HgSbS3 (space group Cmc21) (on the lattice of InSbS3) was studied in rVV10, where its mean distance to the nearest neighbour equals 2.531 Å and its mean distance from the Hg site to its 5 nearest neighbours equals 2.944 Å.